Calculated properties

[DFT-HSE06] 4H-carborundum in #186, Cu_Si defect, ground-state structure at each charge state q (remark: a doubtful electronic state; it may have changed its form; not checked against measurements): change in formation energy at +2% biaxial strain in the (001) plane (charge -2, Fermi level at the valence band top) = -449 meV